Computed values

| Formula | System | Theory | Remark | ΔE$_{ads}$ for the molecularly adsorbed state (negative = stable) [eV] |
|---|---|---|---|---|
| a-HfO$_2$ with an OH site density of 6.7 sites/nm² | methoxo(methyl)bis(methylcyclopentadienyl)hafnium adsorbed on a full inhibitor layer of ethanol (bound by EtOH + OH* → C2H5O* + H2O; 5.9 per nm²), less one molecule per cell,, 1.19 nm² cell | r2SCAN+rVV10 | not checked against measurements; one patch of a glass that a learned potential made | -0.96 |